## tetragonal CoNiTa4 in No. 123, 1 + 1 superlattice
SevenNet-0 (machine-learned potential) results
Hill-averaged shear modulus G_H: 20.03 GPa
Hill Young's modulus E_H: 57.91 GPa